We ran ωB97M-V//ωB97X-D3(BJ) on the gas-phase dissociation Ni(EtCp)2⁻ (rearranged) → Ni(EtCp)⁻ + EtCp (remark: not checked against measurements; a ground state's spin is unsure) and found that its dissociation energy at 0 K is 3.49 eV.
When an O atom (neighbours Zn at 1.92 Å (which has 4 O), Zn at 1.99 Å (4 O), Zn at 2.13 Å (5 O), In at 2.18 Å (6 O)) in amorphous In-Ga-Zn oxide (In:Ga:Zn = 5:1:6) (defect-free, quenched sample 2) is calculated with LAK ΔSCF on r2SCAN geometries (remark: not checked against measurements; a learned potential made the glass), the core-level O 1s binding-energy shift (relative to its element's mean in the defect-free film) is 0.09 eV.
We ran HSE06 on an O vacancy in a stack of amorphous HfO2 and amorphous SiO2 between TiN(001) electrodes with 1.7 more O per nm² (11.4 Å from the electrode's outer plane at interface 1 (with the amorphous HfO2) and 0.8 Å from the boundary between the oxides, in the amorphous HfO2, at a site bonded to 2 Hf + 1 Si, 8.6×10¹³ per cm²) (remark: one site in one model) and found that its charge state at the electrode's Fermi level is 0.00 e, its number of Bader electrons that the electrode gains from the defect is 0.00 and its shortest distance across the vacancy, Si-Hf is 2.96 Å.
When the open step edge parallel to [11-2] between (111) terraces of Cu (space group Fm-3m) (unreconstructed monatomic step, vicinal (132) surface, terrace width 5.0 Å, Cu atom with coordination number 8 (cutoff 3.03 Å)) is calculated with PBEsol, the outward displacement from the bulk site (normal to the vicinal surface) is -0.08 Å, the mean change in its bond lengths from the bulk is -1.3 % and the centre of its occupied d states (relative to the Fermi level) is -2.50 eV.
When gaseous InMe(NH3) (name: ammine(methyl)indium) is calculated with ωB97X-D3(BJ), the zero-point energy is 1.924 eV.
We ran PBEsol on Hf0.5Zr0.5O2 with the tetragonal P42/nmc structure (in-plane lattice fixed to the polar phase's (011) plane at +1% biaxial strain, most stable orientation of this phase, one Hf16Zr16O64 special quasirandom structure) (remark: not checked against measurements) and found that its shortest edge of the pseudocubic cell is 5.052 Å, its middle edge of the pseudocubic cell is 5.052 Å and its longest edge of the pseudocubic cell is 5.295 Å.
When hydrogen in an interstitial position neighboring hydrogen in an interstitial position (H(i)–H(i)) in AlN (lowest-energy configuration for each charge state) is calculated with HSE06 (remark: the pair may not be bound; not checked against measurements), the lowest principal value of the elastic dipole (positive if it expands the crystal) (charge -2, Fermi level at the valence band top) is 3.5 eV, the middle principal value of the elastic dipole (positive if it expands the crystal) (charge -2, Fermi level at the valence band top) is 15.4 eV and the highest principal value of the elastic dipole (positive if it expands the crystal) (charge -2, Fermi level at the valence band top) is 15.4 eV.
When a stack of pseudomorphic Si0.75Ge0.25 on Si(001) (interface-2) is calculated with HSE06 (remark: not checked against measurements), the conduction band offset (CBM of Si less that of Si0.75Ge0.25) is -0.04 eV.
When an O vacancy in amorphous In-Ga oxide (In:Ga = 2:1) (180-atom sample no. 6) is calculated with HSE06 + transition-state theory with r2SCAN prefactors (remark: a learned potential made the glass; not checked against measurements; corrected for the glass's own relaxation), the activation energy of the defect's diffusivity (charge +2, 100 to 400 °C) is 1.59 eV and the log10 of the diffusivity's Arrhenius prefactor in cm²/s (charge +2, 100 to 400 °C) is -1.2.
When a boron-on-gallium substitution (B(Ga)) in GaAs (lowest-energy configuration for each charge state) is calculated with HSE06, the isotropic principal value of the elastic dipole (positive if it expands the crystal) (charge 0) is -10.2 eV.
We ran transition-state theory on rev-vdW-DF2//r2SCAN+rVV10 on the reaction Ru(EtCp)* + H2 → RuH* + EtCpH on amorphous SiO2 with 4.1 OH per nm², carrying the product of O-H* + Ru(EtCp)(dmpd) → O-Ru(EtCp)* + Hdmpd (lateral cell area 1.45 nm², under 10 Pa of gas) (remark: not checked against measurements; one patch of a glass that a learned potential made; the precursor's own reaction is doubtful; the reference surface isn't in its lowest form; the reference surface relaxed to a lower form; the saddle may be that of another motion; the slab has a lower form; with estimated vibrations) and found that its Arrhenius activation energy of the reaction from the adsorbed state (250 °C) is 1.30 eV, its log10 of the rate constant of the reaction from the adsorbed state in s⁻¹ (250 °C) is 0.2, its log10 of the reverse rate constant in s⁻¹ (250 °C) is 4.6 and its log10 of the forward rate per site in s⁻¹, ignoring the reverse reaction (250 °C) is -7.4.
We ran r2SCAN on r2SCAN+rVV10 geometries on an N atom (bonded to 2 Si and 2 Ti of the surface) of reacted NO (split into N (on Si and Ti) and O (on Si and Ti)) on bare C54-TiSi2(001) (coverage 0.64 per nm²) (remark: the thin slab distorts; the surface is metastable, as it has a lower form; other products may be lower) and found that its Bader charge of N (ground state) is -2.12 e, its Bader charge of N (with the core hole, counting its charge) is -1.67 e and its adsorbate's gain of Bader electrons with the core hole (which overstates the charge transfer) is 0.56.
When the fourth transition state in the aqueous cleavage of the Ge-O bond of GeCl(OH)2-OGeH3 (a cluster model of GeO2) by water (3 further explicit waters, in pure water, associative path; at this point: Ge-O breaks) is calculated with ωB97M-V/SMD//B3LYP-D4, the Ge-O Wiberg bond order (bond to the leaving group) is 0.12, the intrinsic atomic orbital charge on the central Ge is 1.60 e and the intrinsic atomic orbital charge on the leaving O is -0.84 e.
When one CO molecule in silicon (amorphous, hydrogenated, 10 at.% H, cell formula H12Si108) is calculated with transition-state theory on r2SCAN+rVV10 (remark: not checked against measurements; a learned potential made the glass; for the intact gas, which may also react with the glass; may be too low, as a cell with no path isn't counted; uncertain by an order of magnitude or more; a real film may be far more permeable; in some cells the gas is partly an ion, which semilocal DFT favours), the log10 of the permeability in mol/(m s Pa) (dilute gas, 25 °C, median over 2 cells) is -47.7, the log10 of the permeability in mol/(m s Pa) (dilute gas, 200 °C, median over 2 cells) is -35.9 and the log10 of the permeability in mol/(m s Pa) (dilute gas, 400 °C, median over 2 cells) is -29.8.
We ran scalar-relativistic r2SCAN on a system of two uncharged He atoms in free space (lowest state found, V(r)/(Z_1Z_2e²/4πε_0r)) (remark: this method missed its lab check on noble gases' repulsion below 80 eV) and found that its screening function (0.25 Å apart) is 0.383, its screening function (0.3 Å apart) is 0.340, its screening function (0.35 Å apart) is 0.309, its screening function (0.4 Å apart) is 0.282, its screening function (0.45 Å apart) is 0.257 and its screening function (0.5 Å apart) is 0.235.
We ran r2SCAN+rVV10 on a wurtzite-phase Al0.67Sc0.33N(0001) layer between two platinum (111) contacts held at the same potential (8 cation planes thick, ordered alloy with zigzag chains of the rarer cation, fcc Pt strained to fit the film, abrupt single-domain model, with 1/3 H added for each outermost cation at its top interface, polarized away from the top interface, planes counted from the interface that the polarization points away from) (remark: not checked against measurements) and found that its mean cation Bader charge in cation plane 1 is 2.23 e, its mean cation Bader charge in cation plane 2 is 2.24 e, its mean cation Bader charge in cation plane 3 is 2.23 e, its mean cation Bader charge in cation plane 4 is 2.23 e, its mean cation Bader charge in cation plane 5 is 2.23 e and its mean cation Bader charge in cation plane 6 is 2.23 e.
When the gas-phase reaction Se(OtBu)2 + H2O → Se(OH)(OtBu) + tBuOH is calculated with ωB97M-V//PBE0-D3(BJ) (remark: not checked against measurements), the reaction enthalpy at 298 K is 14.2 kJ/mol, the Gibbs energy of reaction at 298 K and 1 bar is 2 kJ/mol, the Gibbs energy of reaction at 500 K and 1 bar is -8 kJ/mol and the Gibbs energy of reaction at 700 K and 1 bar is -18 kJ/mol.
When CCHCHC(C)C* → CCHCHCC* + C* on Ir(211) is calculated with r2SCAN+rVV10//rev-vdW-DF2 (remark: not checked against measurements), the reaction energy (each species adsorbed separately) is -0.33 eV.
We ran HSE06 on r2SCAN+rVV10 geometries on monoclinic (P21/c) ZrO2 with Y on 6.25% of the cation sites and Nb on 6.25% of the cation sites (stress-free, one quasi-random Zr28Y2Nb2O64 cell) (remark: not checked against measurements) and found that its calculated band gap (counting any defect levels) is 4.60 eV.
When the ligand redistribution RhCl3(g) + Al(CH3)3(g) → Rh(CH3)Cl2(g) + Al(CH3)2Cl(g) is calculated with PBE0-D3(BJ)//ωB97X-D3(BJ) (remark: not checked against measurements; a ground state's spin is unsure), the reaction enthalpy at 298 K is -168.7 kJ/mol.
We ran HSE06 on H interstitial in an amorphous In-Zn mixed oxide (In:Zn = 1:5 by moles of metal) (mean over 6 sites with 3 Zn around the site, Fermi level at the conduction band minimum, against ½H2) (remark: a learned potential made the glass; not checked against measurements) and found that its formation energy (charge -1, counting only the hydride at -1) is 1.03 eV.
We ran RPBE on rescaled r2SCAN geometries on a free-standing 0.57 nm diameter [111] nanowire of Ta (space group Im-3m) (4 atoms per repeat) (remark: partly reconstructed from the ideal cut) and found that its density of states at the Fermi level is 0.961 states/(eV atom).
We ran r2SCAN+rVV10 on the reaction Al(CH3)* + F* + CH4(g) → Al(CH3)2* + HF(g) at a top Al atom (originally bonded to 4 F and 2 O) on amorphous AlOF (in a rebuilt form of the surface, 1.39 nm² cell) (remark: not checked against measurements; a state may be metastable; one site of one small amorphous model) and found that its reaction energy of the ligand's uptake is 3.00 eV.
We ran transition-state theory on HSE06-D3(BJ)//r2SCAN+rVV10 on the etch step (*C)3SiH + H2O(g) → (*C)2SiH(OH) + *CH (H2O breaking the Si-C back bond) on 4H-SiC(0001), with one H on each top Si atom (0.98 nm² cell) (remark: r2SCAN+rVV10 missed its lab check on barriers; on the hexagonally stacked one of this polytype's two terraces) and found that its log10 of the rate of crossing the barrier in s⁻¹ (from the gas at 1 Torr, per free site, 25 °C) is -35.3, its log10 of the rate of crossing the barrier in s⁻¹ (from the gas at 1 Torr, per free site, 250 °C) is -19.3, its log10 of the rate of crossing the barrier in s⁻¹ (from the gas at 1 Torr, per free site, 600 °C) is -10.7 and its log10 of the rate constant of crossing the barrier in s⁻¹ (from the adsorbed state, 25 °C) is -29.5.
When the reaction O-H* + AlMe2(OiPr) → O-AlMe(OiPr)* + CH4 (AlMe2(OiPr) = isopropoxodimethylaluminium) on Cu2O(100) with 5.6 bridging OH per nm² (a model of copper's native oxide) (1.43 nm² cell) is calculated with optB88-vdW//r2SCAN+rVV10 (remark: r2SCAN+rVV10 missed its lab check on barriers), the transition-state energy (relative to the separated reactants) is -1.07 eV.
We ran HSE06 on a fluorine-on-oxygen substitution (F(O)) in wurtzite BeO (space group P63mc) and found that its distance from the F atom to its nearest neighbour, Be (charge +1) is 1.80 Å, its displacement of the F atom from the lattice site (charge +1) is 0.01 Å, its distance from the F atom to its nearest neighbour, Be (charge -1) is 1.49 Å and its displacement of the F atom from the lattice site (charge -1) is 0.80 Å.
We ran HSE06 on (Ca, Ta)-codoped w-GaN with Ca on 33.3% and Ta on 16.7% of cation sites (fully relaxed, single Ga24Ca16Ta8N48 SQS, single domain) (remark: the same calculation in r2SCAN+rVV10 missed its lab check; functionals disagree widely) and found that its piezoelectric constant d33,f of a clamped film (along c) is -1.77 pm/V.
When the mean line of the regular Ga atoms inside the β-Ga2O3 in a stack of amorphous Al2O3 on β-Ga2O3(-201) is calculated with r2SCAN ΔSCF on HSE06 geometries (remark: one small model of the interface; the glass has partly ordered), the difference of the Ga 2p binding energy from that of gaseous GaCl3 (the solid's counted from the valence band maximum of β-Ga2O3, and the gas's from the vacuum level) is -10.65 eV.
We ran r2SCAN+rVV10 on a 3-atom Ta cluster on bare Si(100), with buckled dimers (p(2×2)) (lowest form found, unreacted with the surface) (remark: this method missed its lab check; an atom lies within the surface; rests on an intact structure that is metastable against reacting with the surface; the flat form isn't level) and found that its energy per atom relative to the bulk metal is 1.33 eV and its binding energy per atom against free atoms (positive if bound) is 6.97 eV.
We ran ωB97M(2)//PBE0-D3(BJ) on the gas-phase reaction NiMe2(cod) → NiMe(cod) + Me (cod: 1,5-cyclooctadiene) (remark: far from the other functionals) and found that its bond dissociation enthalpy at 298 K is 264.3 kJ/mol.
We ran r²SCAN on an O atom (bonded to 2 In and 2 Zn at 1.96 to 2.28 Å) in amorphous In-Ga-Zn oxide (In:Ga:Zn = 5:1:3) (defect-free, quenched sample 3) (remark: such values missed their lab check; a learned potential made the glass; the sign means little, as η is near 1) and found that its quadrupole coupling C_Q of ¹⁷O is 1.74 MHz and its field-gradient asymmetry η is 0.99.
When an inhibitor layer of (dimethylamino)trimethylsilane (bound by SiMe3(NMe2) → SiC5H14N* + ½ H2) on Mo (110), bare (supercell area of 1.54 nm²) is calculated with r2SCAN+rVV10 (remark: this method missed its lab check on layers' densities and losses), the reaction energy per added molecule (from 0 to 0.7 per nm²) is -1.64 eV, the reaction energy per added molecule (from 0.7 to 1.3 per nm²) is -1.38 eV, the reaction energy per added molecule (from 1.3 to 2 per nm²) is -1.20 eV and the reaction energy per added molecule (from 2 to 2.6 per nm²) is -0.46 eV.